Calculated properties

- cotunnite-type PbBr2 [Pnma], (100) surface, ending in Br over Pb and Br: r2SCAN+rVV10 surface energy σ 0.3 J/m^2
- Y3Ni4Al2 [C2/m], (100) surface, ending in half a plane of Y over Ni: DFT-r2SCAN surface energy σ 1.4 J/m^2
- TiTa3C4 [Pm-3m], (110) surface, ending in half a plane of Ta2C2 over TiTaC2: DFT-r2SCAN surface energy σ 2.6 J/m^2
- F4 Mg1 Sn1 (111) [P$\bar{1}$], top layer SnF, then F: DFT-r2SCAN surface energy σ 0.3 J/m^2